{"formula": "Ce1 In5 Rh1", "sg": "P4/mmm", "xc": "DFT-r2SCAN", "maximum atomic magnetic moment μ_max [μ_B]": 0.96, "μ_0M_s [T]": 0.00, "absolute spin polarisation at the Fermi level [%]": 0.00, "E(lowest non-FM order) − E(FM) [meV per magnetic atom]": -12, "observed": "ordered moment = 0.8 μB (for Ce, approximate value)"}
{"formula": "ordered CdSnAs0.5P1.5", "sg": "C2", "xc": "the study of doping limits (r2SCAN, against HSE06's band edges)", "CBM energy minus n-type Fermi-level pinning energy [eV]": -0.49, "p-type dopability limit above the valence band edge [eV]": 0.11, "lower of the n-type and p-type doping limits [eV]": -0.49}
{"formula": "Mn1 Pt2 Sc1", "sg": "I4/mmm", "case": "neutral Pt vacancy, Pt-rich", "xc": "DFT-r2SCAN", "E_f [eV]": 1.9}
{"formula": "defect chalcopyrite cadmium indium telluride", "xc": "G0W0 with spin-orbit coupling", "calculated bandgap energy [eV]": 1.6, "observed": "band gap = 1.15 eV (293 K, indirect, unpolarized, optical absorption)"}
{"formula": "Al32Sb16AsP15", "sg": "I-4", "case": "(100) surface", "xc": "DFT-r2SCAN", "specific surface energy [J m⁻²]": 1.5}
{"formula": "La2ZnPtO6", "sg": "P21/c", "case": "(10-2) surface", "xc": "DFT-r2SCAN", "specific surface energy [J m⁻²]": 1.4}
{"formula": "Pr2PdO4", "sg": "Cmce", "xc": "r2SCANh", "remark": "4f levels left out", "calculated smallest valence-to-conduction band separation at the same k-point [eV]": 1.13}
{"formula": "ordered CdSn0.5Ge0.5P2", "sg": "I-4", "xc": "DFT-HSE06", "calculated bandgap energy [eV]": 1.4}
{"formula": "B2 K2 O10 Te1 Y2", "sg": "P2_1/c", "xc": "G0W0 with spin-orbit coupling", "calculated bandgap energy [eV]": 6.2}
{"formula": "ordered CdTe0.25Se0.5S0.25", "sg": "I-42m", "case": "(110)-oriented surface, against: CdS", "xc": "r2SCAN+rVV10", "VBM depth below vacuum (semi-local functional) [eV]": 5.88, "electron affinity (semilocal DFT) [eV]": 4.80}
{"formula": "S2 Sb1", "sg": "C2/m", "xc": "G0W0 from r2SCAN (with r2SCAN's spin-orbit coupling added)", "calculated G0W0+SOC direct band gap [eV]": 2.11, "calculated difference between the direct and fundamental band gaps (G0W0+SOC) [eV]": 0.38}
{"formula": "Ca16SnMo15O48", "sg": "P-1", "xc": "r2SCAN+U", "formation energy from the elements [eV/atom]": -2.6}
{"formula": "Al1 Co6 Fe5", "sg": "Immm", "xc": "DFT-r2SCAN", "atomic volume [Å3/atom]": 11}
{"formula": "C2 Nb2 Ti1", "sg": "C2/c", "case": "phosphorus dissolved at low concentration", "xc": "DFT-r2SCAN", "enthalpy of solution of P substituting for C [eV]": -0.04, "E_sol(P_C) at the solubility limit [eV]": 2.21, "relaxation volume of P on the C site [Å³]": 9.2}
{"formula": "wurtzite mercury sulfide", "sg": "P6_3mc", "xc": "r2SCAN+rVV10", "mass density [g cm⁻³]": 7.54, "signed distance to the hull of all other phases (positive above) [meV/atom]": 44, "cohesive energy [eV/atom]": 2.11, "N(E_F) [per eV per atom]": 0.00, "observed": "HgS (phase not stated): cohesive energy = 391 kJ/mol (heats of formation); HgS (trigonal, red, P3121): density = 8.1 g/cm³ (293 K)"}
{"formula": "F5 K2 Mo1", "sg": "C2/c", "xc": "r2SCAN+U", "formation energy from the elements [eV/atom]": -3.0}
{"formula": "As1 Au1 Cu2 Te4", "sg": "I-42m", "case": "(213)-oriented surface", "xc": "r2SCAN+rVV10", "specific surface energy [J m⁻²]": 0.4}
{"formula": "In7 Te10", "sg": "R32", "case": "K in an interstitial position", "xc": "r2SCAN+rVV10, against HSE06's band edges", "donor energy level below the bottom of the conduction band [eV]": 0.16, "defect acceptor level above the valence band edge [eV]": 1.56, "depth ΔE of the deepest defect level from the closer of E_c and E_v [eV]": 0.16}
{"formula": "Ac1 O1 Sn1", "sg": "P4/nmm", "case": "(102)-oriented surface", "xc": "DFT-r2SCAN", "specific surface energy [J m⁻²]": 0.7}
{"formula": "cubic potassium aluminate", "xc": "DFT-HSE06", "calculated bandgap energy [eV]": 4.6}
{"formula": "Y3BBr3", "sg": "I4132", "case": "(210) surface", "xc": "DFT-r2SCAN", "remark": "perhaps lowered by a distortion", "specific surface energy [J m⁻²]": 0.7}
{"formula": "β-Y2Si2O7", "sg": "C2/m", "xc": "r2SCAN, with the LDA for the positron", "positron bulk lifetime τ_b [ps]": 186}
{"formula": "Pb2 Rb2 Te3", "sg": "C2/c", "case": "neutral Te vacancy", "xc": "r2SCAN+rVV10", "net magnetic moment of the vacancy supercell relative to the pristine supercell [μ_B]": 0.00}
{"formula": "CuMgInTe3", "sg": "C2221", "xc": "the study of doping limits (r2SCAN+rVV10, against HSE06's band edges)", "p-type dopability limit above the valence band edge [eV]": 0.32, "CBM energy minus n-type Fermi-level pinning energy [eV]": 0.48, "lower of the n-type and p-type doping limits [eV]": 0.32}
{"formula": "CuAlSeS", "sg": "Cc", "xc": "DD-r2SCANH with spin-orbit coupling", "E_g^dir − E_g (DD-r2SCANH) [eV]": 0.00}
{"formula": "Hf2 Mo1 Pd1", "sg": "P4/mmm", "xc": "DFT-r2SCAN", "atomic volume [Å3/atom]": 18}
{"formula": "Hf1 Sn1", "sg": "P2_13", "xc": "DFT-r2SCAN", "formation energy from the elements [eV/atom]": -0.3}
{"formula": "LaCuOSe", "sg": "P4/nmm", "xc": "DFT-r2SCAN", "r2SCAN-calculated ε_inf": 7.14}
{"formula": "Pb1 Pd4 Sb3", "sg": "P-6m2", "case": "(21-30)-oriented surface", "xc": "DFT-r2SCAN", "specific surface energy [J m⁻²]": 0.8}
{"formula": "Br1 Cl2 K3", "sg": "P-3m1", "xc": "DFT-HSE06", "calculated bandgap energy [eV]": 5.8}
{"formula": "Co1 Li1 Sn4", "sg": "I4/mcm", "xc": "r2SCAN+rVV10", "contribution of {001} to the surface area of the equilibrium crystal shape (ECS) [%]": 10.7}
{"formula": "ilmenite cadmium titanate", "sg": "R-3", "case": "neutral Ti vacancy", "xc": "DFT-r2SCAN", "net magnetic moment of the vacancy supercell relative to the pristine supercell [μ_B]": 0.00}